Simulation summary

At the r²SCAN level, VCrSi4 (P2) shows a site magnetic moment (max.) of 0.92 μ_B, a saturation magnetization of 0.15 T, a magnitude of the spin polarisation P at the Fermi energy of 71 % and a FM stabilisation energy against the most favourable competing order of 9 meV per magnetic atom.
According to r²SCAN+rVV10, the Ag (111)–BaO (001) interface has an interface distance d_int of 2.99 Å.